DFT results

## Ni4YZn8 (space group I4/mmm, no. 139)
r2SCAN results
formation energy: -0.31 eV/atom

## CoRhZnZr (space group F-43m, no. 216)
r2SCAN results
largest spin moment within a sphere: 1.17 μB

## Rb3Ac2ScTe6 (space group C2/m)
r2SCAN+rVV10 results
volume: 39.9 Å³/atom

## Sr(NH2)2 (space group I41/amd)
r2SCAN shifted to the HSE06 gap results
onset of direct absorption at 1 per μm: 3.93 eV
calculated onset above band gap: 0.17 eV
onset of direct absorption at 10 per μm: 6.10 eV
direct absorption at 589 nm: 0.00 per μm
efficiency of an ideal solar cell 0.5 μm thick by direct absorption: 0.1 %

## Fe2Pd3Rh (space group Cmmm, no. 65)
r2SCAN results
shear modulus: 71.0 GPa
Young's modulus: 189 GPa
Poisson ratio: 0.33
density: 10.5 g/cm³
hydrostatic bulk modulus: 190 GPa
universal anisotropy index: 1.2

## PSb3Sc8Te4 (space group R-3m, no. 166)
r2SCAN results
bulk modulus: 70 GPa

## AgPtSb (space group F-43m, no. 216)
r2SCAN results
electrons per atom (filled shells, Pt 5d): 9.1
band centre from the Fermi level (filled shells, Pt 5d): -3.45 eV
electrons per atom (filled shells, Ag 4d): 9.8
band centre from the Fermi level (filled shells, Ag 4d): -4.58 eV
electrons per atom (filled shells, Sb 5s): 1.7
band centre from the Fermi level (filled shells, Sb 5s): -9.79 eV

## HfSc (space group Pmmn, no. 59)
r2SCAN results
mean interband ε2 from 800 to 2500 nm: 28